We ran dielectric-dependent range-separated hybrid r²SCAN on the V_W–Vac_Se defect complex in free-standing monolayer 2H-WSe2 (remark: a charge is only barely stable; such values missed their lab check) and found that its (1−/2−) level relative to the valence band maximum is 2.55 eV, its (1−/2−) level's depth below the conduction band minimum is 0.03 eV and its ε(-1/-2) − E_vac is -3.22 eV.
We ran ωB97X-D3(BJ) on the gas-phase oxidative addition Ir(acac) + HI → IrH(acac)I (acac: acetylacetonate) and found that its first reactant's Hirshfeld charge on iridium is 0.05 e, its second reactant's reacting I–H bond length is 1.61 angstrom, its Mayer bond order (MBO) of the reactive I–H bond in the second reactant is 0.99 and its Hirshfeld charge of the iodine atom in the second reactant is -0.06 e.
When Rh(CH3C(O)CHC(CH2)O) adsorbed on Si-terminated MnP-type RhSi(011) (axes b < a < c) is calculated with rev-vdW-DF2, the nearest-neighbour Rh_ads–Si_surf distance is 2.26 angstrom, the shortest Rh_ads–Rh_surf distance is 2.69 angstrom, the nearest-neighbour C_ads–Si_surf distance is 1.99 angstrom, the nearest-neighbour O_ads–Si_surf distance is 1.71 angstrom, the longest C-C bond length in the adsorbate is 1.49 angstrom and the Rh–O bond distance in the adsorbate is 2.11 angstrom.
We ran harmonic transition-state theory on RPBE//rev-vdW-DF2 on the reaction N2H4* → NH2NH* + H* on Ir(111) precovered with 7.8 NH per nm² (1.03 nm² cell) (remark: any barrier to entering the layer is left out) and found that its common logarithm of the reaction probability per surface collision from the gas phase at 300 °C, layer blocking not included is -13.3.
We ran ωB97X-D3(BJ) on gaseous MoO2EtCl⁻ (doublet, anion of: chloro(ethyl)dioxomolybdenum) and found that its O-Mo-O bond angle is 120 °.
When the gas-phase reaction Si(OMe)4 + H2O → Si(OH)(OMe)3 + MeOH is calculated with ωB97M-V//PBE0-D3(BJ) (remark: not checked against measurements), the reaction enthalpy ΔHr at T = 298 K is 3.5 kJ/mol, the G(products) − G(reactants) at 298 K and 1 bar is -4 kJ/mol, the G(products) − G(reactants) at 500 K and 1 bar is -11 kJ/mol and the G(products) − G(reactants) at 700 K and 1 bar is -19 kJ/mol.
We ran r²SCAN with spin–orbit coupling on ZrTiAs (space group I4/mmm, #139) (after r2SCAN structural relaxation) and found that its ballistic conductance per unit area across the (001) plane is 0.189 ×10¹⁵ S/m², its ballistic conductance per unit area across the (100) plane is 0.529 ×10¹⁵ S/m², its ballistic conductance per unit area across the (110) plane is 0.470 ×10¹⁵ S/m², its ballistic conductance per unit area across the (101) plane is 0.516 ×10¹⁵ S/m² and its ballistic conductance per unit area across the (111) plane is 0.466 ×10¹⁵ S/m².
We ran ωB97M(2)//PBE0-D3(BJ) on the gas-phase reaction AlMe2Ph → AlMe2 + Ph (remark: not checked against measurements) and found that its bond dissociation enthalpy (BDE) at 298 K is 401.1 kJ/mol.